Calculated properties

We ran GGA-PBEsol on LuAl2Si2 (lutetium aluminum silicide) (space group #164) and found that its phonon-limited resistivity along the most conductive direction at 300 K is 8.37 μΩ-cm, its ρ_max/ρ_min over crystal directions is 10.82, its phonon-limited electrical resistivity at 77 K from the Ziman formula is 1.69 μΩ-cm, its relative temperature coefficient of the electron-phonon resistivity, d(ln ρ)/dT, at 300 K is 0.38 % per K, its Drude relaxation time at 300 K is 16.3 fs and its DFT-PBEsol intraband plasma frequency is 5.00 eV.
When CaInBr3 (calcium indium bromide) (space group #63) is calculated with r²SCAN+rVV10, the formation energy is -1.68 eV atom⁻¹.